Computed values

formula & system & method & remark & F local vibrational mode (LVM) frequency, lowest of three, host frozen [cm^-1] & middle of three vibrational eigenfrequencies with only the F atom free to move [cm^-1] & wavenumber ν̃ of the highest of three localised fluorine vibrations in a static lattice [cm^-1] \\
\hline
F adatom on Ir(111) & most favorable site of the most weakly adsorbed atom at a surface coverage of 10.3 F atoms per nm² (6 per supercell), the rest left on the surface & rev-vdW-DF2 & - & 129 & 171 & 560 \\
interstitial F atom beneath the θ-CuAl2(001) surface with Al termination & least tightly bound of 7 adsorbed F per cell (9.6 per nm²), incorporated at its most favorable site 2.15 to 5 Å into the slab, with the others kept on the surface & rev-vdW-DF2 & the layer reconstructs the surface, and other reconstructions may be lower & 166 & 189 & 406 \\